Calculated properties

fluorinated monoclinic HfO₂(001) surface with 7.6 bridging F atoms per nm², surface Hf atom (bonded to 4 O, 2 F and H; 1.1 Å below the adsorbate-free surface's top heavy atom) beside intact adsorbed B2H6, coverage 0.95 per nm²; r2SCAN on r2SCAN+rVV10 geometries (remark: one of several forms of this termination; the surface is metastable, as it has a lower form; at best metastable, as a reacted form is lower); Bader charge of Hf (ground state) 2.64 e; Bader charge of Hf (with the core hole, counting its charge) 2.80 e